Crystal, Space group, Case, Functional, Remark, Result
CdZn3Hg2S5Se, Cm, +3.6% biaxial strain in the (001) plane, LDA, -, strain-induced change in total energy 20.78 meV atom⁻¹; direction-averaged in-plane stress σ_ip (positive for tension) 4.141 GPa
MgIrZn2, I-4m2, -, HSE06, doubtful: it includes the strain energy of another functional's geometry, E_form -0.30 eV per atom